formula	case	functional	breaking tantalum–hydrogen bond distance [Å]	Mayer bond index of the breaking Ta···H bond	breaking silicon–chlorine bond distance [Å]	Mayer bond index of the breaking Si···Cl bond	bond-forming Ta···Cl distance [Å]	MBO of the forming Ta–Cl bond
the transition state of the gas-phase ligand exchange TaH3Cp2 + SiH2Cl2 → TaH2Cp2Cl + SiH3Cl	singlet path	ωB97X-D3(BJ)	2.31	0.18	2.45	0.47	2.78	0.49